- cubic double perovskite TaBa2ScO6, ordered P4/mmm structure with 100% unlike-atom pairs: HSE06 hybrid DFT (remark: doubtful: it includes the strain energy of another functional's geometry) configurational energy (Pmm2 ordering taken as zero) -63.70 meV per atom
- Sn5O6 (P21/c), -1% uniaxial strain parallel to [001]: PBE+D3(BJ) strain energy per atom 0.381 meV per atom, stress along the uniaxial loading direction (positive for tension) -0.663 GPa
- rock-salt LuS (Fm-3m): DFT (PBE) second-order elastic constant C44 18.47 GPa, ν_H 0.317, v_L (polycrystal) 4.264 km/s, transverse wave speed c_T in a polycrystalline solid 2.208 km/s, Debye temperature derived from elastic moduli 273.0 K
- W2MoSe6, sheet: DFT (PBE) calculated VBM–CBM gap 1.61 eV